DFT results

We ran rev-vdW-DF2 on Bi8Se3 (space group R-3m, No. 166) and found that its atomic volume is 32.4 Å³/atom.
When Mo2ReS4Se2 (space group Cm) (at 4 GPa) is calculated with r²SCAN+D3(BJ), the atomic volume is 17.4 Å³/atom.
We ran PET-OMAD-S (machine-learned potential) on WLaO4 (space group Cmmm, No. 65) (remark: doubtful: it relaxed to a cell whose proportions differ from the given one's by over 8%) and found that its atomic volume is 14.5 Å³/atom.
When CoCu2 (space group P-3m1) (+3% biaxial strain in the (0001) plane) is calculated with MEAM (force field), the atomic volume is 12.0 Å³/atom.
When ZrMoSi (space group Pnma) (+1.5% biaxial strain in the (001) plane) is calculated with r2SCAN meta-GGA, the atomic volume is 17.2 Å³/atom.
We ran PET-OMat-S (machine-learned potential) on In3Cu4Mn (space group P3m1, No. 156) and found that its atomic volume is 17.3 Å³/atom.
When Ba2LuWO6 (space group I4/mmm) is calculated with SevenNet-0 (machine-learned potential), the atomic volume is 15.0 Å³/atom.
When Pb2CuAgBa (space group P4/nmm, No. 129) is calculated with r²SCAN+rVV10+SOC, the atomic volume is 26.0 Å³/atom.
We ran DFT (PBEsol) on CaSiBr6 (space group R-3, No. 148) and found that its atomic volume is 27.8 Å³/atom.
When GaCr6Ge (space group Pm-3, No. 200) (+2.4% isotropic strain within the (001) plane) is calculated with DFT (PBEsol), the atomic volume is 12.1 Å³/atom.
When WPdS2Se2 (space group P-3m1, No. 164) is calculated with r²SCAN+rVV10, the atomic volume is 19.8 Å³/atom.
When OsNaCsO4 (space group I-4, No. 82) (+2% axial strain in the [001] direction) is calculated with PET-OMat-S (machine-learned potential), the atomic volume is 24.8 Å³/atom.